Simulation summary

When PbTiBr6 in R3 is calculated with PBE+D3(BJ), the static dielectric constant κ is 15.5.
We ran PBE+D3 on BC2N in Pmm2 and found that its static dielectric constant κ is 6.9.
When WSSe in P-6m2 (under biaxial strain of -3% in the (0001) plane) is calculated with PBE+D3(BJ), the static dielectric constant κ is 12.8.
When Ge3SiO8 in C2/m is calculated with DFT-PBEsol, the static dielectric constant κ is 13.2.
When defect chalcopyrite HgAl2Se4 in I-4 (+3% biaxial strain in the (110) plane) is calculated with DFT-PBEsol (remark: doubtful), the static dielectric constant κ is 11.8.
We ran PBE+D3(BJ) on AlPS4 in P-42c and found that its static dielectric constant κ is 6.2.
We ran DFT-PBE on InAg3Li4S4 in P-43m (remark: doubtful) and found that its static dielectric constant κ is 21.3.
We ran DFT-r2SCAN on Ba3BPO3 in P63/mmc and found that its static dielectric constant κ is 14.8.